Simulation summary

## orthorhombic CuPaSe3Tl [No. 63]
r²SCAN+rVV10 results
Vzz(Tl): 3.31 ×10²¹ V/m²
EFG asymmetry parameter η at the Tl site: 0.02
Vzz(Cu): 0.33 ×10²¹ V/m²
EFG asymmetry parameter η at the Cu site: 0.70
Cu quadrupolar coupling magnitude: 1.77 MHz
Cu NQR frequency ν_NQR (highest line): 0.956 MHz

## tetragonal Rh12ScTi3 [No. 123]
r²SCAN results
wavelength of the dip in R(λ): 490 nm
R at the reflectance dip: 62 %

## monoclinic CdCl5MnTl [No. 15]
r²SCAN+U+rVV10 shifted to the HSE06 gap results
long-wavelength index of refraction: 1.85
high-frequency dielectric constant: 3.41
refractive index at 589 nm: 1.89
static electronic birefringence: 0.027
birefringence value (Δn) at λ = 589 nm: 0.029
Abbe no.: 30

## orthorhombic Mo3V3W2 [No. 71]
r²SCAN results
D(EF) with spin-orbit interaction: 0.52 per eV per atom